Computed values

compound, space group, case, functional, remark, result
L12 ScPd3, Pm-3m, r2SCAN structure, PBEsol + Boltzmann transport with a constant mean free path, the same calculation in r2SCAN missed its lab check, apparent charge-carrier density from the modulus of the mean Hall constant at 295 K 2.35 ×10²² cm⁻³; carrier Hall mobility normalised to a mean free path of 1 nm at 295 K 2.33 cm² V⁻¹ s⁻¹
CH2CN/Cu(111), -, -, rev-vdW-DF2, -, net charge of the adsorbed species by Bader analysis -0.43 e; work function change upon adsorption at one adsorbate per 0.9 nm² -0.21 eV; highest harmonic wavenumber of the adsorbate 3076 cm-1
monoclinic (P21/c) Hf0.5Zr0.5O2 with Gd on 6.25% of the cation sites and Ta on 6.25% of the cation sites, -, "stress-free, one quasi-random Hf14Zr14Gd2Ta2O64 cell", DFT (LDA), not checked against measurements, average high-frequency dielectric constant ε∞ 5.18
"InGaZnO4 (amorphous, quench rate = 3 K/ps)", -, "In atom (bonded to 6 O; 3.14 Å from the defect) at interstitial H (charge -1; as a hydroxyl; nearest metals Ga at 2.4 Å, Ga at 2.4 Å, In at 2.6 Å, In at 2.7 Å and In at 2.9 Å)", DFT-r2SCAN, "not checked against measurements; a learned potential made the glass; metals trap two of the electrons, and in HSE06 such forms are almost never as stable as charge +1; without the cell's charged background, about 0.2 eV higher per unit of positive charge; with the core hole its sign may differ", "In 1s binding energy shift in the initial-state approximation, relative to the In mean in the pristine film -0.53 eV; initial-state indium 1s core-electron binding energy minus that of the same atom without the defect -0.28 eV"
"HBr/anatase-TiO2(101) (coverage 0.9 nm⁻², clean starting surface)", -, 1.16 nm² cell, r2SCAN+rVV10, -, "shift of the vacuum level from the unmodified surface, relative to the potential deep in the slab 0.35 eV"
bond scission of adsorbed CH3C(CH)NCHC that gives CH3C(CH)N* and CHC* on the Si-terminated (111) surface of CoSi2, -, -, RPBE//rev-vdW-DF2, -, transition-state energy relative to the adsorbed reactant 1.32 eV
"fluorinated wurtzite ZnO(10-10), with 11.9 F per nm²", -, "Cl atom (in ClMoO2; bonded to Mo) of reacted MoO2Cl2 (split into ClMoO2 (on F, O and Zn) and Cl (on Zn)), coverage 0.75 per nm²", HSE06 ΔSCF on r2SCAN+rVV10 geometries, "its lab check passed, but had no case like this; the surface is metastable, as it has a lower form; other products may be lower", Cl 2p3/2 core-electron binding energy (CEBE) from the adsorbate-free substrate's vacuum level on a scale anchored to one measured line 206.02 eV
gaseous MoF2Cl3⁻, -, anion of: trichlorodifluoromolybdenum, ωB97M-V//ωB97X-D3(BJ), -, ground-state spin multiplicity (2S + 1) 3
third activated complex formed as the OH⁻ ion breaks the Si–N bond of Si(OH)3-NH2 (a cluster mimicking silicon nitride) in aqueous solution, -, "1 further explicit water, etchant at 1 mol/L, associative path; at this point: H transfer", ωB97M-V/SMD//B3LYP-D4, -, WBI(Si–N_leaving) 0.36; intrinsic atomic orbital partial charge on the central silicon atom 1.83 e; IAO-derived partial atomic charge on the N being displaced -0.76 e
germanium (Ge), -, "Ag_Ge center, net spin 0 μB at charge +1 and 1 μB at charge 0", DD-r2SCAN, "the spin is unsure; depends on the cell's size; such barriers missed their lab check, and real ones can be far lower", electron capture barrier from Marcus theory (initial charge state +1) 2.24 eV; Marcus barrier height for hole trapping at the defect with charge 0 0.01 eV
"interstitial O in a stack of amorphous Al2O3 sandwiched between W(110) electrodes, with an excess of 6.2 O per nm²", -, "8.6 Å from the electrode's outer plane at interface 1, in the amorphous Al2O3, 8.8×10¹³ per cm²", DFT-HSE06, one site in one model, "defect charge state q at the Fermi level of the electrode -2 e; defect-induced gain in Bader electrons of the electrode -0.95; length of the shortest bond formed by the O atom, with Al 1.77 Å; Bader charge of the O atom -1.70 e"
gaseous RuI2⁺, -, "sextet, cation of: ruthenium diiodide", ωB97X-D3(BJ), a ground state's spin is unsure, harmonic vibrational frequency of mode 1 of 3 (ascending order) 47 cm-1; harmonic vibrational frequency of mode 2 of 3 (ascending order) 237 cm-1; harmonic vibrational frequency of mode 3 of 3 (ascending order) 303 cm-1
gaseous FeF(CO)4, -, name: tetracarbonylfluoroiron, ωB97M-V//ωB97X-D3(BJ), not checked against measurements, E(neutral) − E(anion) with both at the neutral equilibrium geometry 1.24 eV
a-InGaZnO (In:Ga:Zn = 4:2:3), -, "Zn atom (bonded to 4 O; 2.90 Å from the defect) at interstitial H (charge -1; as H on metal; nearest metals In at 1.7 Å, In at 2.1 Å, Zn at 2.9 Å, Ga at 3.0 Å and In at 3.1 Å)", HSE06 on r2SCAN geometries, such values missed their lab check; a learned potential made the glass; usually not the lowest form at this charge, ⁶⁷Zn quadrupole coupling constant (C_Q) 32.5 MHz
Cu2O(100) with 5.6 bridging OH per nm² (a model of copper's native oxide), -, "tetrakis(ethylmethylamido)hafnium adsorbed, 1.43 nm² cell, gas at 10 Pa", transition-state theory on optB88-vdW//r2SCAN+rVV10, not checked against measurements, "log10 of the equilibrium site occupancy (fraction of sites) by the intact molecule at 250 °C, neglecting reactions -3.8"
clean Mo(110), -, "MoO2Cl2 adsorbed on a full inhibitor layer of butyl(dimethylamino)dimethylsilane (bound by SiMe2(nBu)(NMe2) → SiC8H20N* + ½ H2; 2.0 per nm²), less one molecule per cell,, 1.54 nm² cell", r2SCAN+rVV10, not checked against measurements, "molecular E_ads, negative for exothermic adsorption -5.10 eV"